Ag2 Lu1 [P6/mmm] was studied in PET-MAD-S 1.6 (machine-learned potential), where its volume equals 20.6 Å3/atom.